Simulation summary

1. antipolar Pbca HfO2 (211) slab in vacuum (5 cation layers), indexed in a 10.0 × 5.2 × 5.0 Å basis, double-sided H2O adsorption, 4 per side per 89 Å² cell: r2SCAN+rVV10 (remark: not checked against measurements; sensitive to the arrangement of H) average bond length d_avg of O coordinated to 3 metal atoms at the surface with lower E_vac 2.13 Å, average QTAIM atomic charge of O coordinated to 3 cations at the surface with the lower vacuum level -1.32 e, average bond length d_avg of O coordinated to 4 metal atoms at the surface with lower E_vac 2.16 Å, average QTAIM atomic charge of O coordinated to 4 cations at the surface with the lower vacuum level -1.34 e, average bond length d of OH with 1 cation neighbor on the lower-vacuum-level side 2.09 Å, average OH Bader charge on the termination with the lower vacuum level (species bound to 1 cation) -0.69 e
2. GaRhY (space group Pnma), relaxed using the r2SCAN functional, b the shortest axis and c the longest: HSE06 + Boltzmann transport with a constant mean free path (remark: the same calculation in r2SCAN missed its lab check; so anisotropic that a polycrystal's value can lie far from the mean) low-field Hall coefficient R0 for H ∥ a at T = 295 K 5.56 ×10⁻¹⁰ m³/C, ordinary Hall coefficient R0 at 295 K in a weak field parallel to b (negative for electron-like carriers) -11.6 ×10⁻¹⁰ m³/C, low-field ordinary Hall coeff. (295 K, B ∥ c, n-type negative) 3.31 ×10⁻¹⁰ m³/C, direction-averaged ordinary low-field Hall coefficient RH at 295 K (negative for electrons) -0.897 ×10⁻¹⁰ m³/C
3. amorphous In-Ga-Zn oxide (In:Ga:Zn = 5:1:3), O atom (bonded to 2 In and 2 Zn; to 3 In and 2 Zn without the defect; 3.06 Å from the defect) at an O vacancy (charge 0; the missing O was bonded to 2 In, 1 Ga and 1 Zn; nearest metals Ga at 1.7 Å, Zn at 1.7 Å, In at 2.5 Å, In at 3.0 Å and Ga at 3.5 Å): r2SCAN (remark: not checked against measurements; a learned potential made the glass; with the core hole its sign may differ) O 1s XPS binding energy shift (initial-state approximation) referenced to the mean of all O sites in the defect-free film 0.08 eV, initial-state O 1s core-level binding energy shift relative to the same atom in the defect-free structure -0.24 eV
4. O3 on the bare TiN(100) surface, intact molecule, surface coverage 0.86 nm^-2: rev-vdW-DF2 (remark: at best metastable, as a reacted form is lower in r2SCAN+rVV10) shortest bond length between an O atom of the adsorbate and an Ti atom of the surface 1.89 Å
5. isolated Ni atom on unsupported graphene with a divacancy whose rim has 4 C sites occupied by N: HSE06+rVV10 on r2SCAN+rVV10 geometries (remark: the same calculation in r2SCAN+rVV10 missed its lab check) binding energy at the most stable site, relative to the free atom (positive = bound) 7.25 eV, most favorable site energy, adatom on the perfect sheet as reference -6.69 eV
6. HCl adsorbate on a clean NiSi(010) substrate, space group Pnma (No. 62, standard setting), b shortest, intact molecule, surface coverage 0.89 nm^-2: r2SCAN+rVV10 (remark: the thin slab distorts; the surface is metastable, as it has a lower form; at best metastable, as a reacted form is lower in r2SCAN+rVV10) adsorbate charge state from Bader charge analysis (net charge, electron gain negative) 0.02 e, change in work function on adsorption (ΔΦ) -0.46 eV
7. beta-silicon nitride, P atom occupying a Si lattice site paired with a N monovacancy, charge -3, spin 1/2, on the N site with 3 Si at a mean 1.74 Å, about Cs symmetry, nucleus: N with 2 Si at 1.62 to 1.63 Å, 2.51 Å from the atom with the most spin, mean of 2 alike: HSE06 (remark: its atoms moved far from the named sites) nitrogen-14 hyperfine interaction tensor eigenvalue closest to zero 7.10 MHz, intermediate-magnitude principal value of the ¹⁴N hyperfine tensor 7.19 MHz, A(¹⁴N) principal value (largest in magnitude) 12.8 MHz, core spin-polarisation contribution to the ¹⁴N Fermi contact term -1.56 MHz
8. short-circuited W(110)/Pca2_1-Hf0.5Zr0.5O2(001)/W(110) heterostructure, 8 cation planes thick, ordered alloy, bcc W strained to fit the film, abrupt single-domain model, polarization counted from cubic fluorite, with W in place of all the outermost cations and 1 O added for each outermost cation at its top interface, polarized toward the top interface: r2SCAN+rVV10 (remark: the same calculation in HSE06 missed its lab check) electron Schottky barrier height with polarization pointing away from the interface 1.57 eV, Schottky barrier for electrons ΦBn (P toward the contact) 1.41 eV, depth of the valence-band maximum below the electrode Fermi level (P away from the interface) 3.04 eV, hole barrier height for polarization directed toward the interface 3.20 eV
9. POBr3 → PBr3 + O (gas phase): PBE0-D3(BJ)//ωB97X-D3(BJ) (remark: not checked against measurements) bond dissociation energy (BDE) at 0 K 5.00 eV
10. ZrSiO4 (space group I41/amd), P on Si's site, in its lowest form at each charge: r2SCAN (remark: not checked against measurements) trap level Et − Ev (+1/−1) 4.79 eV, pressure coefficient of the energy separation from the VBM up to the (+1/-1) level 21 meV/GPa, linear pressure coefficient of E_CBM − ε(+1/-1) 6 meV/GPa
11. gaseous N,N-dimethylpropylamine (NMe2Pr), C atom (bonded to 2 H, N and C), isolated, in vacuum: r2SCAN on r2SCAN+rVV10 geometries Bader atomic charge q(C) in the electronic ground state 0.36 e, atoms-in-molecules (AIM) charge on C with the core vacancy present and its charge counted -0.75 e
12. clean In2O3(111) (bixbyite, space group Ia-3), C atom (in C5H7O2; bonded to 3 H and C; one of 2 alike) of reacted acetylacetone (enol) (split into C5H7O2 (on In) and H (on O)), adsorbed at an areal density of 0.56/nm²: r2SCAN ΔSCF on r2SCAN+rVV10 geometries (remark: other products may be lower) C 1s binding energy (referenced to the vacuum level of the adsorbate-free surface, calibrated to one measured line) 290.27 eV
13. dissociation step *CH3C(C)O → *CH3CO + *C on the (111) facet of Ir: r2SCAN+rVV10//rev-vdW-DF2 (remark: the same calculation in rev-vdW-DF2 missed its lab check) forward barrier Ea,fwd, referenced to the adsorbed reactant 0.52 eV
14. Cu (copper) (space group Fm-3m): r2SCAN (remark: not checked against measurements) bulk Sharvin conductance per unit area in the [10-1] direction at 300 K 1.17 ×10¹⁵ S/m²
15. amorphous indium gallium oxide with an atomic In:Ga ratio of 3:1, O atom (of a hydroxyl; neighbours In at 2.25 Å (which has 6 O), Ga at 2.28 Å (5 O), In at 2.29 Å (4 O); H at 1.003 Å; 1.0 Å from the defect) at interstitial H (charge -1; as a hydroxyl; nearest metals In at 2.6 Å, In at 2.6 Å, In at 2.7 Å, Ga at 2.8 Å and Ga at 2.9 Å): r2SCAN (remark: not checked against measurements; a learned potential made the glass; it may ionize in a larger cell; metals trap two of the electrons, and in HSE06 such forms are almost never as stable as charge +1; without the cell's charged background, about 0.2 eV higher per unit of positive charge; with the core hole its sign may differ) O 1s XPS binding energy shift (initial-state approximation) referenced to the mean of all O sites in the defect-free film 0.66 eV, initial-state O 1s core-level binding energy shift relative to the same atom in the defect-free structure 0.58 eV
16. F on O's site in amorphous InGaZnO4 (cooled at 270 K/ps), at an O site originally bonded to Zn at 1.87 Å, Zn at 1.98 Å, In at 2.08 Å, In at 2.22 Å, Fermi level at the conduction band minimum, against ½F2 and ½O2: HSE06 (remark: a learned potential made the glass; not checked against measurements; one site in one model; includes a lasting rearrangement of the glass) formation energy in charge state -1 0.84 eV